monoclinic ZrO2, Mo replacing Zr (Mo_Zr), charge 0, spin 1, about C1 symmetry, nucleus: Zr with 7 O at 2.06 to 2.26 Å, 3.45 Å from the atom with the most spin by HSE06 (remark: hardly checked against measurements for such a metal; the isotropic part is numerically unsure by about 3 MHz; the isotropic part lacks core polarization) → isotropic hyperfine parameter a for zirconium-91 -4.50 MHz
HfZrO4 (Pc, no. 7), Ta–Ga complex (Ta_Hf–Ga_Hf), polar orthorhombic phase, Hf and Zr in alternate (001) planes, charge -1, spin 1/2, about C1 symmetry, nucleus: Zr with 7 O at 2.08 to 2.29 Å, 3.39 Å from the atom with the most spin by PBEsol on HSE06 geometries (remark: hardly checked against measurements for such a metal; the isotropic part is numerically unsure by about 3 MHz; the isotropic part lacks core polarization) → isotropic hyperfine parameter a for zirconium-91 -3.06 MHz